Calculated properties

We ran PET-OMat-S (machine-learned potential) on the (101) Ag2Au4Ca surface in I4/mmm (thickness t = 8.5 Å) and found that its surface energy is 0.74 J/m².
When a (100) film of Ir8Rh (about 8 Å thick ({110} on the underlying cubic axes), with Co for the outermost Ir) is calculated with DFT (PBEsol), the work function is 4.55 eV.
We ran DFT-LDA on a thin (11-20)-oriented layer of CuSr (about 8 Å thick, with gold in place of the outermost copper) and found that its density of states within about 0.2 eV of the Fermi level is 0.547 states/eV per atom.
We ran r2SCAN meta-GGA on As2GaInORb2 in Cm (remark: doubtful) and found that its electron effective mass is 0.17 electron masses.
We ran HSE06 hybrid DFT on W in Im-3m and found that its Poisson's ratio (Hill average) is 0.299, its longitudinal speed of sound in a polycrystal is 5.243 km/s, its transverse speed of sound in a polycrystal is 2.805 km/s and its elastic Debye temperature is 371.6 K. In the lab, W (Im-3m) shows a Poisson's ratio of 0.28 (bulk), a longitudinal speed of sound of 5410 m/s, a transverse speed of sound of 2.86 km/s (298 K) and a Debye temperature of 315 K (average value).
When a thin (010)-oriented layer of Ag2FeLa5 (slab thickness of about 12 Å, surface indexed in the ordered cell) is calculated with vdW-DF3-opt1, the work function is 3.22 eV.
When Al3FeNi4 in Cmmm is calculated with HSE06 hybrid DFT (remark: not the ground state), the computed band gap is 0.00 eV.
We ran DFT (PBEsol) on Nb2O6V in C2/m and found that its magnetic moment is 0.33 μB per atom.
We ran DFT (PBEsol) on Ga3InMg3Tl in C2 and found that its density is 6.033 g/cm³, its mean distance to the nearest neighbour is 2.956 Å, its mean distance from In to its 12 nearest neighbours is 3.178 Å and its mean distance from Tl to its 12 nearest neighbours is 3.178 Å.
We ran BEEF-vdW on a rhodium substitutional on cobalt (RhCo) in CoLa5Sn in P4/mmm (1 of 4 replaced) and found that its density of states within about 0.4 eV of the Fermi level is 1.290 states/eV per atom.
We ran DD-RSH-CAM on a selenium substitutional on cadmium (SeCd) in Sr2PbO4-type Cd2O4Sn (1 of 8 replaced) and found that its computed widest gap near the Fermi level is 1.806 eV.
We ran HSE06 hybrid DFT on In substituting for Al in Ga3AlNP3 in Pmm2 (1 in 4) and found that its computed widest gap near the Fermi level is 1.440 eV and its computed gap between filled and empty levels is 1.440 eV.
When a two-dimensional crystal of Cl2PRh is calculated with HSE06 hybrid DFT (remark: doubtful), the ionization energy is 7.78 eV.
When Br6Li2Pd in P-31m is calculated with SevenNet-l3i5+D3(BJ) (machine-learned potential) (remark: without LO-TO splitting), the highest zone-center phonon is 276 cm⁻¹.
When the (100) surface of Cu2O in Cmcm (3.7 Å film) is calculated with vdW-DF3-opt2 (remark: doubtful: it includes the strain energy of another functional's geometry), the surface energy is 0.70 J/m².
When AuCuPt7 in Imm2 is calculated with PET-OMAD-S (machine-learned potential), the transverse speed of sound in a polycrystal is 1.665 km/s and the elastic Debye temperature is 228.1 K.
When the (010) BiMnSe3 surface in P2_1/m (thickness t = 7.3 Å) is calculated with PBEsol+DMFT, the largest lasting moment of a d shell in the paramagnet is 3.707 μB and the largest instantaneous moment of a d shell is 3.858 μB.
When a cadmium substitutional on indium (CdIn) (site 3 of 3) in AlBa2In4Mg3 in P-4m2 (1 of 16 replaced) is calculated with DFT (PBEsol), the substitution energy is 0.31 eV.
When a neutral lanthanum monovacancy (VLa) in B1 LaSb (in the antimony-rich limit, using a cell of 32 atoms) is calculated with DFT (PBEsol), the formation energy is 3.13 eV.
We ran PET-OMat-S (machine-learned potential) on the (010) AlCu3Ti2 surface in Cmmm (thickness t = 19.0 Å) and found that its surface energy is 1.84 J/m².
We ran r2SCAN meta-GGA on the (10-11) GeSi5 surface in R32 (hydrogen-terminated film, 11.1 Å thick) and found that its surface energy relative to the bulk and H2 molecules is 0.289 J/m².
When a neutral fluorine monovacancy (VF) in AlBBaF2O3 in P6_3/m (48-atom cell, chemical potentials of the pure elements) is calculated with r2SCAN meta-GGA, the formation energy is 6.84 eV.
When S3TaTeW in Cm is calculated with DFT-LDA (remark: doubtful: it includes the strain energy of another functional's geometry), the formation energy is -0.88 eV per atom.
When AlAu8 in I4/mmm is calculated with r2SCAN meta-GGA, the density of states within about 0.2 eV of the Fermi level is 0.277 states/eV per atom.
When the (110) surface of MgYPt2 in P4/mmm (7.3 Å film) is calculated with BLYP, the computed band gap is 0.00 eV.
We ran DFT (PBEsol) on Nb4W2Mo3 in P-3m1 (remark: without LO-TO splitting) and found that its highest zone-center phonon is 248 cm⁻¹.
When Cd substituting for Mg (site 2 of 3) in CaMg5Pt6 in Cmmm (1 in 15) is calculated with r2SCAN meta-GGA, the substitution energy is 0.76 eV.
When Co2Ga3 in P-3m1 is calculated with HSE06 hybrid DFT, the bulk modulus is 159 GPa.
We ran HSE06 hybrid DFT on Li substituting for Cr in TaCr2 in Fd-3m (1 in 16) and found that its density of states within about 0.4 eV of the Fermi level is 0.451 states/eV per atom.
When the (010) MoPd5 surface in Cmmm (thickness t = 17.4 Å) is calculated with r2SCAN meta-GGA, the work function is 4.53 eV.
We ran DFT (PBEsol) on AlBi3Cd3Ga2Te3 in Cm and found that its formation energy is -0.14 eV per atom.
We ran DFT (PBEsol) on S2Sc3Te2 in P-1 and found that its density of states within about 0.4 eV of the Fermi level is 0.323 states/eV per atom.